First-principles data

DFT (PBEsol) run on trigonal Sn2Pb3MgS6 [P3m1, No. 156], under biaxial strain of -1.5% in the (0001) plane finished: theoretical band gap = 0.0 eV
rigid-ion Morse (force field) run on rhombohedral Sc2O3 (scandium oxide) [R-3c, No. 167] finished: energy relative to the C2/m structure = -85.28 meV/atom
DFT (PBEsol) run on triclinic Rh2FeS4 [P-1, No. 2] finished: volume = 15 Å³/atom
DFT (r2SCAN) run on rhombohedral TiAl2BaO6 [R3, No. 146], ordered R3 structure with 67% unlike-atom pairs finished: energy relative to the R-3 order with 67% unlike pairs = 0.041 meV/atom
r²SCAN+D3(BJ) run on monoclinic Si2HCl5 [P21/c, No. 14], under uniaxial strain of +1.2% in the [001] direction (remark: doubtful) finished: mean electron mass = 2.24 m_e
DFT (PBEsol) run on K2PbSnGeS4 [Cm], on the lattice of K2PbSnGeSe4 finished: median energy of the optical transitions = 3.772 eV
DFT (PBEsol) run on tetragonal BSb (boron antimonide) [P42/mnm, No. 136] finished: mean electron mass = 0.36 m_e
PET-OMAD-S (machine-learned potential) run on K2YBiS4 [P2/m] finished: lowest optical phonon at the zone centre (negative if imaginary) = 60.61 cm⁻¹
r²SCAN+D3(BJ) run on monoclinic C5FeO5 [C2/c, No. 15], under biaxial strain of -2% in the (001) plane finished: mean electron mass = 4.00 m_e
hybrid DFT (HSE06) run on trigonal Al4Ga2AsP5 [P3m1, No. 156] finished: theoretical band gap = 2.1 eV
DFT (PBEsol) run on Ga2STe2 [Imm2], -1.5% biaxial strain in the (100) plane finished: mean electron mass = 0.27 m_e
vdW-DF2 run on SbOBr [P4/nmm] finished: volume = 22 Å³/atom